DFT results

| compound | case | theory | remark | result |
|---|---|---|---|---|
| amorphous In-Zn oxide (In:Zn = 1:5) | In atom (bonded to 5 O; 2.27 Å from the defect) at an O vacancy holding one H (charge -1; as H on metal; the missing O was bonded to 1 In and 3 Zn; nearest metals Zn at 1.8 Å, Zn at 2.2 Å, In at 2.3 Å, Zn at 2.5 Å and Zn at 3.1 Å) | r2SCAN | such values missed their lab check, which had only other elements; a learned potential made the glass; it may ionize in a larger cell; metals trap two of the electrons, and in HSE06 such forms are almost never as stable as charge +1 | nuclear quadrupole interaction constant C_Q(¹¹⁵In) 125 MHz; quadrupolar asymmetry parameter η_Q 0.59 |
| interstitial H in the GeO2/Ge(001) interface region | 0.8 Å into the amorphous GeO2 from interface 1, bonded to 1 O at charge +1, bonded to 1 O at charge -1 | r2SCAN | one site in one model; one charge is only metastable; the H stays a proton, with its electrons on the stack's own atoms; the same calculation in HSE06 missed its lab check | ε(+1/0) − E_VBM, Ge 0.50 eV |
| In-Ga-Zn oxide (amorphous, 5:1:6 metal atomic ratio) | O atom (bonded to 1 In and 3 Zn; 2.86 Å from the defect) at interstitial H (charge -1; as a hydroxyl; nearest metals Zn at 2.3 Å, Zn at 2.3 Å, Zn at 2.5 Å, In at 2.6 Å and Ga at 2.7 Å) | LAK on r2SCAN geometries | such values missed their lab check; a learned potential made the glass; it may ionize in a larger cell; metals trap two of the electrons, and in HSE06 such forms are almost never as stable as charge +1; includes a lasting rearrangement of the glass | oxygen-17 quadrupolar coupling C_Q -2.79 MHz |
| non-crystalline In-Zn oxide of metal composition In:Zn = 1:1 | Zn atom (bonded to 4 O; 3.54 Å from the defect) at an O vacancy holding one H (charge +1; as H on metal; the missing O was bonded to 3 In and 1 Zn; nearest metals Zn at 1.9 Å, In at 2.2 Å, In at 2.6 Å, In at 2.7 Å and Zn at 2.7 Å) | LAK on r2SCAN geometries | such values missed their lab check; a learned potential made the glass | ⁶⁷Zn quadrupolar coupling constant C_Q 26.8 MHz |